Computed values

compound & symmetry & experiment & method & result \\
\hline
AsBiO$_{4}$ & P2$_{1}$/c, #14 & refractive index = 2.2 (rooseveltite, at 589 nm) & r2SCAN shifted to the HSE06 gap & refractive index n (λ → ∞) 2.08; electronic contribution to the dielectric constant 4.33; real refractive index (589 nm) 2.13; long-wavelength Δn 0.055; Δn at 589 nm 0.058; Abbe no. 29 \\
Y$_{2}$Ru$_{2}$Ga$_{2}$C (yttrium ruthenium gallium carbide) & C2/m, #12 & - & r2SCAN & real permittivity ε′ at 633 nm 4.8; imaginary part of the dielectric function at 633 nm 21 \\
MnCoP & Pnma & saturation moment per atom = 1 μB (approximate) & r2SCAN+SOC & spin magnetisation 1.08 T \\
Y$_{2}$FeNiC (yttrium iron nickel carbide) & P4/mmm, #123 & - & r2SCAN & ε″ (interband, 3 eV) 10; ε″ (interband, 5 eV) 5.1 \\
ScCo6Sn6 & P6/mmm & - & r2SCAN & d(log moment)/d(log volume) 1.31; modulus of hydrostatic compression 121 GPa \\
HfTa$_{2}$Si (hafnium tantalum silicide) & Cmcm, #63 & - & r2SCAN & C$_{44}$ 94.9 GPa; C$_{55}$ 117 GPa; C$_{66}$ 81.8 GPa \\
WCrSi2 & P4mm & - & r2SCAN & ε″ (interband, 3 eV) 16; ε″ (interband, 5 eV) 19 \\
intermetallic Sr$_{3}$Ag$_{4}$In$_{7}$ & C2/m, #12 & - & r2SCAN & mean Bader effective charge Q$_{B}$ of Sr 1.37 e; mean Bader effective charge Q$_{B}$ of Ag -0.73 e; mean Bader effective charge Q$_{B}$ of In -0.17 e \\
intermetallic Ca$_{2}$AgAl$_{7}$ & P4mm, #99 & - & r2SCAN & average interband ε₂ between 800 and 2500 nm 30 \\
YZnInS$_{3}$ (yttrium zinc indium sulfide) & Cmcm, #63 & - & r2SCAN & ∂E$_{g}$/∂p -83.9 meV/GPa; calculated hydrostatic deformation potential of the gap (dE_g/dlnV) 2.31 eV; calculated logarithmic volume derivative of the minimum direct bandgap 3.20 eV; modulus of hydrostatic compression 27.6 GPa \\
C$_{18}$H$_{10}$Cl$_{2}$O$_{2}$ & P-1, #2 & - & r2SCAN+rVV10 & shortest C–H distance 1.08 angstrom; shortest C–O distance 1.21 angstrom; shortest C–C bond length 1.35 angstrom; shortest C–Cl distance 1.78 angstrom \\
ordered CdTe$_{0.2}$S$_{0.8}$ & R3m, #160 & - & r2SCAN+rVV10 shifted to the HSE06 gap & real part of the refractive index at 589 nm with the electric field perpendicular to c 2.61; refractive index for 589 nm light polarised parallel to the c-axis 2.68 \\